Calculated properties

We ran PET-MAD-S 1.6 (machine-learned potential) on tetragonal Zn2PbP2 [P-4m2, no. 115] and found that its bulk modulus K is 70 GPa.